Simulation summary

non-crystalline In–Ga–Zn oxide with [In]:[Ga]:[Zn] = 2:3:1, Ga atom (bonded to 5 O at 1.89 to 1.98 Å), pristine, quenched model 8
functional: HSE06 on r2SCAN geometries
remark: such values missed their lab check; a learned potential made the glass
quadrupole coupling C_Q of ⁷¹Ga: 22.1 MHz

wurtzite ZnO [P63mc], Ag on Zn's site next to Li on Zn's site, charge -1, spin 1/2, about Cs symmetry, nucleus: Zn with 4 O at 1.92 to 1.98 Å, 3.21 Å from the atom with the most spin, mean of 2 alike
functional: PBEsol on HSE06 geometries
remark: the isotropic part lacks core polarization
isotropic ⁶⁷Zn hyperfine coupling a: -6.23 MHz
axial ⁶⁷Zn hyperfine coupling b (A∥ = a + 2b): -0.82 MHz

overlayer of Al2O3 on (001)-oriented InP terminated by indium atoms, P atom (bonded to 1 P at 2.16 Å and 3 In at 2.48 to 2.70 Å; bonded to the added P; 2.4 Å into the InP from the interface) at P on In's site (charge +2; 0.4 Å into the InP from the interface) in a stack
functional: PBEsol ΔSCF on HSE06 geometries
remark: atoms' shifts narrowly missed their lab check; one small model of the interface; includes a wider rearrangement of the stack; atoms move off their sites
core-level P 2p binding-energy shift (relative to the mean line inside the InP without the defect): 1.01 eV
initial-state part of the P 2p shift (relative to the mean line inside the InP without the defect): 0.75 eV
final-state (screening) part of the P 2p shift (relative to the mean line inside the InP without the defect): 0.26 eV

a-Ga-Zn-O (cation ratio Ga:Zn = 1:1), O atom (neighbours Ga at 1.85 Å (which has 4 O), Ga at 1.87 Å (4 O), Zn at 2.07 Å (5 O); 2.59 Å from the defect) at interstitial H (charge -1; as H on metal; nearest metals Zn at 1.7 Å, Zn at 1.7 Å, Ga at 2.6 Å, Ga at 3.0 Å and Zn at 3.4 Å)
functional: DFT-r2SCAN
remark: such values missed their lab check; a learned potential made the glass; the structure isn't a minimum in HSE06; usually not the lowest form at this charge
quadrupole coupling C_Q of ¹⁷O: 5.60 MHz
field-gradient asymmetry η: 0.04

boundary diffusion of W in hcp Ru along the (10-11)[1-210] symmetric tilt boundary
functional: RPBE
remark: the same calculation in r2SCAN missed its lab check
activation energy including any defect formation (along [1-210]): 3.76 eV
activation energy including any defect formation (along [10-1-2]): 4.28 eV
activation energy in the easiest direction minus the bulk's: -1.15 eV
activation energy in the easiest direction minus the bulk's, plus the segregation energy: -1.34 eV

polar orthorhombic (Pca21) HfO2 with Be on 3.12% of the cation sites and compensating vacancies on 1.56% of the O sites, (001) film at 0% biaxial strain, one quasi-random Hf31BeO63 cell, uniform polarization reversal with oxygen crossing the cation planes, through Pbcm
functional: DFT (LDA)
remark: the same calculation in r2SCAN+rVV10 missed its lab check; real films switch at far lower fields
intrinsic coercive field from the path's steepest slope (forward): 26.4 MV/cm
intrinsic coercive field from the path's steepest slope (backward): 17.4 MV/cm

non-crystalline In–Ga–Zn oxide with [In]:[Ga]:[Zn] = 1:4:1, O atom (bonded to 1 In, 1 Ga and 1 Zn; 2.98 Å from the defect) at interstitial H (charge -1; as H on metal; nearest metals Ga at 1.6 Å, Zn at 1.8 Å, Ga at 2.8 Å, Ga at 2.9 Å and In at 3.1 Å)
functional: DFT-r2SCAN
remark: not checked against measurements; a learned potential made the glass; usually not the lowest form at this charge; includes a lasting rearrangement of the glass; without the cell's charged background, about 0.2 eV higher per unit of positive charge; with the core hole its sign may differ
initial-state O 1s binding-energy shift (relative to its element's mean in the defect-free film): 0.08 eV
initial-state O 1s binding-energy shift (relative to the same atom without the defect): -0.08 eV

clean (0001) face of AlN in the (2×2) aluminum-adatom phase, reaction Si2H6(g) → SiH3* + SiH3* (dissociative adsorption; SiH3 goes to the Al adatom and SiH3 to the Al rest atom) at an adatom and the nearest rest atom (bare Al and bare Al), calculated in a cell of 1.00 square nanometers
functional: RPBE//r2SCAN+rVV10
remark: not checked against measurements
adsorption energy before reaction (negative if bound): -0.07 eV

corundum (Al2O3), nearest-neighbor N(O)–Cu(i) pair, charge -1, spin 1/2, about C1 symmetry, nucleus: N with 4 Al at 1.86 to 2.01 Å and 1 Cu at 1.93 Å, part of the defect, 3.79 Å from the atom with the most spin
functional: DFT-HSE06
remark: this charge is never the stable one
net p spin on the atom (in its PAW sphere): 0.004 electrons

aqueous conversion of [Ge(C2H4O2)(OH)(H2O)]⁺ (distorted trigonal pyramidal, singlet, ligand bound by 1 carboxyl O, protonated at carboxyl O) to [Ge(C2H4O2)(OH)(H2O)2]⁺ (seesaw, singlet, ligand bound by 1 carboxyl O, protonated at carboxyl O), balanced by liquid water; ligand, in any protonation state: acetate
functional: ωB97M-V/SMD//B3LYP-D4 with no outer waters
remark: not checked against measurements
standard Gibbs energy change at 25 °C: 12.2 kJ/mol

a-Ga-Zn-O (cation ratio Ga:Zn = 1:5), O atom (bonded to 1 Ga and 2 Zn; 3.40 Å from the defect) at an O vacancy (charge 0; the missing O was bonded to 2 Ga and 1 Zn; nearest metals Ga at 1.3 Å, Ga at 1.5 Å, Zn at 2.6 Å, Zn at 3.1 Å and Zn at 3.1 Å)
functional: DFT-r2SCAN
remark: not checked against measurements; a learned potential made the glass; with the core hole its sign may differ
initial-state O 1s binding-energy shift (relative to its element's mean in the defect-free film): -0.24 eV
initial-state O 1s binding-energy shift (relative to the same atom without the defect): -0.04 eV

the gas-phase oxidative addition Rh(Me-amd)(CO)2 + CH3CH2I → Rh(Me-amd)(C2H5)I(CO)2, Me-amd: N,N'-dimethylacetamidinate
functional: PW6B95-D3(BJ)//ωB97X-D3(BJ)
remark: the same calculation in ωB97M-V missed its lab check on activation energies; backside and radical paths weren't searched
activation enthalpy at 298 K (from separated reactants, singlet path): 148.2 kJ/mol

decomposition of CHCCHCC* to CHCC* + CHC* on the (110) face of IrAl terminated by both aluminum and iridium and carrying 15.6 Al adatoms per square nanometer, 1.02 nm² of surface per periodic cell
functional: rev-vdW-DF2
remark: this method missed its lab check on clean surfaces' barriers; the surface itself rearranges; the barrier may be too high, as the path starts above the reactants' lowest state
activation barrier from the adsorbed reactant: 1.67 eV

α-quartz SiO2 [P3221], N on O's site next to Sn on Si's site, in its lowest form at each charge
functional: DFT-r2SCAN
remark: the supercell may bias an open shell's anisotropy; not checked against measurements
slope of the formation energy with tensile biaxial strain in the (001) plane (charge 0): -68 meV/%
slope of the formation energy with tensile strain under uniaxial stress along [100] (charge 0, minimum over orientations): -58 meV/%
slope of the formation energy with tensile strain under uniaxial stress along [100] (charge 0, maximum over orientations): 8 meV/%

clean (110) surface of molybdenum, band of the antisymmetric deformation of CH3 bonded to O (2 modes per cell) at the reacting site before the step OMe* → O* + CH3* (earlier: OMe is adsorbed alone), cell covering 1.1 square nanometres
functional: DFT-PBEsol
remark: such values missed their lab check in r2SCAN+rVV10
harmonic wavenumber (intensity-weighted mean): 1402 cm-1

anatase TiO2, Co(Ti), charge +2, spin 3/2, about C1 symmetry, nucleus: O with 3 Ti at 1.91 to 2.00 Å, 4.21 Å from the atom with the most spin, mean of 2 alike
functional: DFT-HSE06
remark: a lower, rearranged state exists
isotropic ¹⁷O hyperfine coupling a: -2.34 MHz
axial ¹⁷O hyperfine coupling b (A∥ = a + 2b): -1.84 MHz
net spin on the atom (in its Voronoi cell): 0.029 electrons
net s spin on the atom (in its PAW sphere): 0.001 electrons
net p spin on the atom (in its PAW sphere): 0.026 electrons

HfO2(-111) (monoclinic, fluorinated surface, 18.3 F/nm²), reaction Hf* + 4 F* + 3 H2O(g) → Hf vacancy + HfF(OH)3(g) + 3 HF(g) at a top Hf atom (originally bonded to 6 F; already out on the surface, 6.3 Å from its lattice site), on a reconstructed surface, cell area 1.31 nm²
functional: RPBE//r2SCAN+rVV10
remark: r2SCAN+rVV10 missed its lab check on which materials etch; the surface has many rebuilt forms, and lower ones may exist; the surface is metastable, as it has a lower form
overall reaction energy per atom removed: 2.62 eV

surface reaction MoI(a) → Mo(a) + I(a) over Si-terminated Mo3Si(110) precovered by Si at 11.8 per nm², 1.35 nm² of surface per periodic cell
functional: rev-vdW-DF2
remark: this method missed its lab check on clean surfaces' barriers; the barrier may be too high, as the path starts above the reactants' lowest state; the surface itself rearranges
energy of the transition state less that on the clean surface, both relative to the gas: -0.77 eV

reaction Sc(N(CH3)2)3(g) + SiH4(g) → ScSi(s) + CH3NCH2(g) + 2 HCN(g) + 7/2 H2(g) + 2 CH4(g)
functional: ωB97M(2) with measured sublimation enthalpies and rev-vdW-DF2's formation energy of the solid
remark: the same calculation in ωB97M-V missed its lab check
reaction enthalpy at 298 K: 1.62 eV

polar orthorhombic HfO2 (space group 29) with cation-site Y at 6.25% and compensating O vacancies on 1.56% of the O sublattice, (001) layer under equibiaxial strain of 0%, one Hf30Y2O63 special quasi-random cell, domain-wall-free switching with interchange of spacer and polar sublayers
functional: r2SCAN+rVV10
remark: not checked against measurements
switching barrier: 66.2 meV per formula unit
energy of the reversed state relative to the start, with the dopants left in place: 17.0 meV per formula unit
spontaneous polarization (half the charge switched along c): 49.2 μC/cm²

gas-phase dissociation MnCp(CO)(SMe2) → MnCp(SMe2) + CO
functional: B2GP-PLYP-D3(BJ)//ωB97X-D3(BJ)
remark: not checked against measurements; spin-contaminated
bond dissociation energy at 0 K: 1.23 eV

cubic Al2Pt [#225], chlorine interstitial migration, lowest-energy state has Cl occupying a Pt site with that Pt displaced, Cl2 partial pressure 1 bar, assuming dilute solution and no compound
functional: r2SCAN + harmonic transition-state theory
remark: not checked against measurements; the lowest interstitial has a host atom off its site, which may take a high barrier to reach; in the undisturbed crystal it would dissolve less, bind to vacancies much more strongly and perhaps move faster; an unconverged hop may be higher; reaching this path from the most stable site may cost more
log10 of the permeability in atoms/(m s) (100 °C): -17.9
log10 of the permeability in atoms/(m s) (400 °C): -1.7
log10 of the permeability in atoms/(m s) (800 °C): 5.8

CH adsorbed on Si-terminated NbSi2(10-12) precovered with 3.9 Cl per nm², 1.53 nm² cell
functional: rev-vdW-DF2
shortest bond from adsorbate C to surface Si: 1.83 Å
shortest bond from adsorbate C to surface Nb: 2.34 Å
C-H bond length within the adsorbate: 1.09 Å

non-crystalline In–Ga–Zn oxide with [In]:[Ga]:[Zn] = 4:1:1, In atom (bonded to 5 O at 2.10 to 2.22 Å), pristine, quenched model 6
functional: DFT-r2SCAN
remark: such values missed their lab check, which had only other elements; a learned potential made the glass
quadrupole coupling C_Q of ¹¹⁵In: 305 MHz
field-gradient asymmetry η: 0.33

bare hexagonal La2O3(0001), ordered monolayer of the sulfonic acid C12H26O3S (R-SO3H → RSO3* + H*, R = dodecyl, H* on a surface anion), 4.99 molecules per nm², 2 per cell
functional: rev-vdW-DF2
remark: this kind of calculation missed its lab check; includes a rearrangement of the surface
monolayer thickness (from the uncoated surface's top atom to the molecules', not counting H): 14.3 Å

clean (10-10) face of beta-Si3N4, etch step CCl4(g) → CCl3 (near the surface, with no covalent bond to it) + Cl (on 1 Si), with the surface's N-Si and N-Si parted (CCl4 breaking its C-Cl bond), computational cell spanning 1.32 nm² in the surface plane
functional: r2SCAN+rVV10
remark: not checked against measurements; no saddle was found
activation barrier (from the start of the path): 0.00 eV

Si(111), with one OH on each top Si atom, ordered monolayer of the aminosilane C8H21NSi (O-H* + R-SiMe2(NMe2) → O-SiMe2R* + HNMe2, R = butyl), 2.23 molecules per nm², 2 per cell
functional: BEEF-vdW on rev-vdW-DF2 geometries
remark: not checked against measurements
reaction energy per molecule (from the uncoated surface and the gas, negative if favourable): -0.95 eV

tetragonal Pt2Si [#139], freestanding 1.29 nm thick membrane with (001) surface orientation, made, 9 atomic layers thick, Si-terminated top and bottom, current in the [110] direction at 300 K
functional: PBEsol + non-self-consistent spin-orbit coupling on rescaled r2SCAN geometries
remark: not checked against measurements
ballistic conductance per width: 7.17 G₀/nm
ballistic conductance per cross-sectional area: 0.432 ×10¹⁵ S/m²
ratio to the bulk's ballistic conductance per area: 0.838
ratio to the bulk's conductivity (at the same constant relaxation time): 0.486

SiO2 on the {0001} faces of 4H-SiC, O atom (bonded to 2 Si at 1.61 to 1.75 Å with an angle of 127°; 2.6 Å from the defect's centre; 0.8 Å into the amorphous SiO2 from the interface at the Si face (0001) of 4H-SiC) at a C vacancy (charge -2; 1.3 Å into the 4H-SiC from the interface at the Si face (0001) of 4H-SiC) in a stack
functional: HSE06 ΔSCF
remark: atoms' shifts narrowly missed their lab check; one small model of the interface
core-level O 1s binding-energy shift (relative to the same atom without the defect): -2.13 eV

amorphous InGaZnO4 (cooled at 3 K/ps), In atom (with a share of the trapped electrons; neighbours O at 2.06, 2.21, 2.41 and 2.42 Å; nearest metal In at 2.85 Å; 2.13 Å from the defect) at an O vacancy with one H 2.1 Å away (charge -1; as H on metal; the missing O was bonded to 2 In, 1 Ga and 1 Zn; the metals nearest to the vacant site are In at 1.3 Å, In at 2.1 Å, Ga at 2.3 Å, Zn at 2.7 Å and Ga at 3.4 Å)
functional: LAK on r2SCAN geometries
remark: such values missed their lab check, which had only other elements; a learned potential made the glass; metals trap two of the electrons, and in HSE06 such forms are almost never as stable as charge +1; the sign means little, as η is near 1
quadrupole coupling C_Q of ¹¹⁵In: -366 MHz
field-gradient asymmetry η: 0.95

thermal ALD of CuAl on Al/Cu-terminated η2-CuAl(001) (axes b < c < a) from [CuI]3, then Al(CH3CH(CH2)CH3)3, doses: 10 Pa for 2 s then 100 Pa for 10 s, with 5 s purges
functional: a mean-field microkinetic model on RPBE//rev-vdW-DF2 (worse than guessing on published processes)
remark: this model missed its lab check; growth may be false or begin too cold, as the functionals may put it too far downhill; growth from the precursor alone may be false; no growth of CuAl
net Al growth per cycle (100 °C): 0.00 atoms/nm²
net Cu growth per cycle (100 °C): 0.00 atoms/nm²
net Al growth per cycle (200 °C): 0.00 atoms/nm²
net Cu growth per cycle (200 °C): 0.068 atoms/nm²

nonpolar orthorhombic Pbcn polymorph of HfO2 at cation fractions of 6.25% Y and 6.25% Nb, Hf28Y2Nb2O64 SQS supercell, one configuration, matched to the polar phase's (001) plane at -2% biaxial strain, own lowest-energy orientation
functional: r2SCAN+rVV10
volume per cation site: 36.26 Å³
mean in-plane stress (positive if tensile): -2.5 GPa